Calculated properties

| Crystal | Space group | System | Method | Remark | Result |
|---|---|---|---|---|---|
| YRh2Si | P63/mmc | - | r2SCAN meta-GGA | - | lattice parameter along the a axis 5.516 Å; c 15.046 Å |
| Ru (0001), bare | - | WF6 adsorbed, 1.01 nm² cell | optB88-vdW//r2SCAN+rVV10 | not checked against measurements | molecular ΔE_ads (negative for binding) -0.73 eV |
| gas-phase dissociation Ta(NtBu)(NEt2)⁺ (rearranged) → Ta(NEt2) + NtBu⁺ (rearranged) | - | - | ωB97M-V//ωB97X-D3(BJ) | not checked against measurements | 0 K dissociation energy 6.00 eV |
| a-InGaZnO₄ at a low density of 4.75 g/cm³ | - | O atom (bonded to 1 In and 3 Zn at 1.93 to 2.18 Å), defect-free, quenched sample 1 | r2SCAN with semicore states | such values missed their lab check; a learned potential made the glass | NQCC C_Q for ¹⁷O 2.06 MHz |
| the gas-phase dissociative ionization e⁻ + GaH(NH2) → Ga(NH2) + H⁺ + 2 e⁻ | - | - | ωB97M-V//ωB97X-D3(BJ) | not checked against measurements | Eth (thermochemical, 0 K) 14.70 eV |
| first transition state in the aqueous cleavage of the Ga-As bond of GaCl2(H2O)-AsH2 (a cluster model of GaAs) by acid hydrolysis with H3O⁺ | - | 3 further explicit waters, etchant at 1 mol/L, hydrolysis; at this point: H transfer | B3LYP-D4/C-PCM | - | Ga–As_LG distance (LG: leaving group) 2.431 Å; imaginary-mode frequency νi (magnitude) 958 cm^-1 |
| gas-phase dissociative electron attachment e⁻ + InH2(OEt) → InH2⁻ + OEt | - | - | r2SCAN-D4//ωB97X-D3(BJ) | not checked against measurements; a structure keeps a stray imaginary mode | Eth (thermochemical, 0 K) 1.79 eV |
| gaseous Sr(allyl) | - | name: (allyl)strontium | binary-encounter-Bethe (BEB) theory on Hartree-Fock orbitals with an ωB97M-V threshold | not checked against measurements | k_ion (Maxwellian electrons, kBT = 2 eV) 6.8e-15 m³/s; k_ion (Maxwellian electrons, kBT = 3 eV) 2.1e-14 m³/s; k_ion (Maxwellian electrons, kBT = 5 eV) 6e-14 m³/s; k_ion (Maxwellian electrons, kBT = 10 eV) 1.6e-13 m³/s |
| amorphous SiCN:H dielectric whose H atomic fraction is 39% (represented by Si₃₆N₂₂C₂₈H₅₄) | - | reaction Si-C + H2O → Si-OH + H-C of one molecule with one Si-C bond, at one 1.92 Å bond picked for a low transition state, with the attacked Si bonded to 2 N and 2 C, and the leaving C to 1 H and 3 Si at angles of 93°, 102° and 146° to the bond | PBE0-D3(BJ) on r2SCAN+rVV10 geometries | the same calculation in r2SCAN+rVV10 missed its lab check on reaction energies; the glass is a bond-switching model | energy change on reaction, starting from the free gas and the gas-free glass (negative when favoured) -1.03 eV |
| surface reaction CHCHCHC* + O* ⟶ CCHCHC* + OH* on the Ir(111) slab | - | - | harmonic transition-state theory on RPBE//rev-vdW-DF2 | - | lg(kf/s⁻¹) at 200 °C, site-normalised, unit coverages -1.0; lg(kf/s⁻¹) at 300 °C, site-normalised, unit coverages 1.5; lg(kf/s⁻¹) at 400 °C, site-normalised, unit coverages 3.3; 300 °C reverse rate constant per site at unit coverages, log10(k/s⁻¹) 0.9 |
| amorphous multicomponent oxide with In, Ga and Zn cations in a mole ratio of 3:1:1 | - | O atom (neighbours Zn at 1.91 Å (which has 4 O), In at 2.10 Å (6 O), In at 2.14 Å (5 O); 2.8 Å from the defect) at interstitial H (charge -1; as H on metal; nearest metals Zn at 1.7 Å, In at 1.9 Å, Zn at 2.3 Å, In at 2.7 Å and In at 3.3 Å) | HSE06 on r2SCAN geometries | such values missed their lab check; a learned potential made the glass; usually not the lowest form at this charge; includes a lasting rearrangement of the glass | NQCC C_Q for ¹⁷O 5.32 MHz; EFG asymmetry parameter η 0.76 |
| SiMe3(NHSiMe3) adsorbed on α-cristobalite SiO2(101) with 4.9 single silanols per nm² | - | coverage 0.61 per nm², intact | rev-vdW-DF2//r2SCAN+rVV10 | the same calculation in r2SCAN+rVV10 missed its lab check | E_slab+ads − E_slab − E_ads,free -0.82 eV |
| a-Si₃N₄ slab terminated by NH₂ (4.3 nm⁻²) and NH (4.3 nm⁻²) | - | H2O adsorbed on a full inhibitor layer of CF3COOH (bound by CF3COOH + NH2* → C2O2F3* + NH3; 3.4 per nm²), 1.16 nm² cell | ωB97M-V//r2SCAN+rVV10 | r2SCAN+rVV10 missed its lab check on layers' densities and losses; one patch of a glass that a learned potential made; the slab has a lower form | molecular ΔE_ads (negative for binding) -0.59 eV |
| the reaction SiCl3OCH(CH2N(CH3)2)(CH3)* → SiCl2OCH(CH2N(CH3)2)(CH3)* + Cl* on Ni-terminated δ-Ni2Si(100) (axes b < a < c) | - | - | r2SCAN+rVV10//rev-vdW-DF2 | the same calculation in rev-vdW-DF2 missed its lab check; it probably has a faster way to split; DFT didn't follow the whole path | barrier height from the adsorbed reactant to the transition state 0.28 eV; energy of the activated complex relative to the reactant in the gas phase -1.71 eV |
| amorphous multicomponent oxide with In, Ga and Zn cations in a mole ratio of 4:2:3 | - | O atom (bonded to 1 Ga and 2 Zn; 3.46 Å from the defect) at interstitial H (charge -1; as a hydroxyl; nearest metals Zn at 2.4 Å, Ga at 2.5 Å, Zn at 3.0 Å, In at 3.2 Å and Ga at 3.3 Å) | LAK on r2SCAN geometries | such values missed their lab check; a learned potential made the glass; it may ionize in a larger cell; metals trap two of the electrons, and in HSE06 such forms are almost never as stable as charge +1; includes a lasting rearrangement of the glass; the sign means little, as η is near 1 | NQCC C_Q for ¹⁷O 4.84 MHz |
| gaseous CrBr3⁺ | - | triplet, cation of: chromium tribromide | ωB97X-D3(BJ) | a ground state's spin is unsure | ω_harm (mode 1 of 6, numbered by increasing wavenumber) 36 cm^-1; ω_harm (mode 2 of 6, numbered by increasing wavenumber) 53 cm^-1; ω_harm (mode 3 of 6, numbered by increasing wavenumber) 88 cm^-1; ω_harm (mode 4 of 6, numbered by increasing wavenumber) 261 cm^-1; ω_harm (mode 5 of 6, numbered by increasing wavenumber) 414 cm^-1; ω_harm (mode 6 of 6, numbered by increasing wavenumber) 473 cm^-1 |
| the reaction CH3N(CH3)CH2C(CH2)O* + O* → CH3N(CH3)CHC(CH2)O* + OH* on Cu(111) | - | - | harmonic transition-state theory on RPBE//rev-vdW-DF2 | - | lg(kf/s⁻¹) at 200 °C, site-normalised, unit coverages 8.4; lg(kf/s⁻¹) at 300 °C, site-normalised, unit coverages 9.3; lg(kf/s⁻¹) at 400 °C, site-normalised, unit coverages 9.9; 300 °C reverse rate constant per site at unit coverages, log10(k/s⁻¹) 5.1 |
| gas-phase reaction InBr3(PMe3) → InBr3 + PMe3 | - | - | CCSD(T)//PBE0-D3(BJ) | - | bond strength as the dissociation enthalpy at T = 298 K 135.1 kJ/mol |
| reaction Co(acac)2(g) + 3 AlH(CH3)2(g) → CoAl(s) + 2 AlH2(CH3)(g) + 2 CH2CCHCCH(g) + 4 CO(g) + 17/2 H2(g) | - | acac: acetylacetonate | rev-vdW-DF2 | this method missed its lab check, putting depositions too far uphill | electronic reaction energy ΔEr 14.94 eV; ΔrG at 200 °C, pi = 1 bar for every gas 4.71 eV; ΔrG at 300 °C, pi = 1 bar for every gas 3.02 eV; ΔrG at 400 °C, pi = 1 bar for every gas 1.32 eV |
| amorphous In-Ga-Zn oxide (In:Ga:Zn = 2:1:2) | - | O vacancy (charge +1; the missing O was bonded to 3 In and 1 Zn; nearest metals In at 2.0 Å, Zn at 2.1 Å, In at 2.2 Å, In at 2.6 Å and Zn at 3.6 Å) | LAK on r2SCAN geometries | not checked against measurements; a learned potential made the glass; this form is never the stable one in HSE06 | second-moment width √M2 of the full In, Ga and H ESR hyperfine envelope 368.2 mT; root-mean-square width of the entire electron spin resonance spectrum arising from indium, gallium and hydrogen hyperfine interactions (neglecting the nucleus that broadens it most) 11.5 mT; spin participation ratio (as a fraction of a cell of about 160 atoms) 0.045 |
| the gas-phase dissociative ionization e⁻ + Hf(OMe)4(NHMe2) → Hf(OMe)3(NHMe2)⁺ + OCH3 + 2 e⁻ | - | - | B2GP-PLYP-D3(BJ)//ωB97X-D3(BJ) | not checked against measurements | Eth (thermochemical, 0 K) 9.07 eV |
| the product complex of the gas-phase reaction NH3 + Si(OH)3(Si(OH)3) → SiH(OH)3 + Si(OH)3(NH2) | - | singlet; second reactant: a molecular model of an oxygen vacancy, which is an Si-Si bond; surface modeled: silica | PBE0-D3(BJ)//ωB97X-D3(BJ) | not checked against measurements | H − H(separated reactants) at 298 K -130.6 kJ/mol |
| cobalt (0001) substrate carrying an adsorbed layer of atomic zinc | - | 0.85 nm² cell | harmonic free energies on optB88-vdW//rev-vdW-DF2 | not checked against measurements; rough, and ignores reactions | equilibrium coverage (400 °C, under 10 Pa of Zn) 14.1 per nm² |
| A-lanthanum(III) oxide | - | N at an interstitial site (Nᵢ) | HSE06 hybrid DFT | the guest may have taken a host atom's site | shortest N–La separation, defect charge -3 2.66 Å |
| unsupported (010) nanosheet comprising 6 cationic layers of orthorhombic Pca21-HfO₂ | - | polar axis c, with 2 HCl taken up on each face per 26 Å² cell | r2SCAN+rVV10 | not checked against measurements; sensitive to the arrangement of H; the k-mesh can miss a band edge | E_vac − E_VBM averaged over both surfaces 8.03 eV; EA (average of both surfaces) 3.78 eV; calculated energy gap (counting any surface states) 4.25 eV |
| 2H-tungsten(IV) selenide | - | H at an interstitial site (Hᵢ), 2H polytype, at the measured lattice, charge +1, D3h symmetry | HSE06 hybrid DFT | - | average distance between the defect H atom and 3 neighboring W atoms 1.913 Å |
| amorphous multicomponent oxide with In, Ga and Zn cations in a mole ratio of 3:2:1 | - | O atom (neighbours Ga at 1.83 Å (which has 4 O), Zn at 2.06 Å (4 O), In at 2.14 Å (5 O), Zn at 2.16 Å (5 O); 2.58 Å from the defect) at an O vacancy (charge +2; the missing O was bonded to 2 In and 1 Ga; nearest metals In at 2.2 Å, Ga at 2.3 Å, In at 2.6 Å, In at 3.0 Å and Ga at 3.4 Å) | LAK ΔSCF on r2SCAN geometries | not checked against measurements; a learned potential made the glass; without the cell's charged background, about 0.2 eV higher per unit of positive charge | core-electron binding energy shift ΔCEBE of O 1s from the O mean in the defect-free film 0.61 eV |
| Al5 cluster on Ti(0001) | - | lowest form found, unreacted with the surface | r2SCAN+rVV10 | this method missed its lab check; a larger cell may hold a lower, longer shape; the slab's magnetism may be an artefact | cluster binding energy per atom vs. separated adatoms on the surface (positive = bound) 0.39 eV; reaction energy for cluster(N) → cluster(N−1) + isolated adatom, all adsorbed 0.60 eV; excess energy per atom relative to the bulk metal -0.31 eV; average energy per atom needed to remove all atoms of the cluster from the surface to vacuum as free atoms 4.05 eV; energy required to break up into separate 3- and 2-atom clusters on the surface 0.82 eV |
| amorphous multicomponent oxide with In, Ga and Zn cations in a mole ratio of 2:1:1 | - | O atom (neighbours Ga at 1.84 Å (which has 4 O), Zn at 2.01 Å (4 O), In at 2.10 Å (5 O); 2.46 Å from the defect) at an O vacancy (charge +2; the missing O was bonded to 2 In and 1 Zn; nearest metals In at 2.2 Å, Zn at 2.4 Å, In at 2.4 Å, In at 3.1 Å and Zn at 3.2 Å) | LAK on r2SCAN geometries | such values missed their lab check; a learned potential made the glass | NQCC C_Q for ¹⁷O 3.67 MHz; EFG asymmetry parameter η 0.78 |
| free pair of neutral oxygen and fluorine atoms | - | lowest electronic state found | scalar-relativistic r2SCAN | the basis may hold a barely bound electron too tightly | relative energy E_rel of the second-lowest vs. the lowest electronic configuration found at 0.7 Å 0.64 eV |
| the gas-phase reaction Ta(SiMe3)F4 → TaF4 + SiMe3 | - | - | a collision-limit estimate on ωB97M(2)//PBE0-D3(BJ) | not checked against measurements | upper-bound log10 k(p→∞) at 200 °C, with k in s⁻¹ -8.7; upper-bound log10 k(p→∞) at 300 °C, with k in s⁻¹ -3.9; upper-bound log10 k(p→∞) at 400 °C, with k in s⁻¹ -0.5 |
| the reaction CHNH2* → NH2* + CH* on Mo(111) | - | - | r2SCAN+rVV10//rev-vdW-DF2 | the same calculation in rev-vdW-DF2 missed its lab check | barrier height from the adsorbed reactant to the transition state 0.46 eV |